{"formula": "RuLaBa₂O₆", "sg": "P-1", "case": "biaxially strained by +1% in the (100) plane, cell otherwise fixed", "xc": "PBEsol", "remark": "not the ground state; without LO-TO splitting", "highest Γ-point phonon frequency [cm⁻¹]": 711}
{"formula": "ZnNiSi", "sg": "Pmmm", "xc": "HSE06", "remark": "without LO-TO splitting", "highest Γ-point phonon frequency [cm⁻¹]": 397}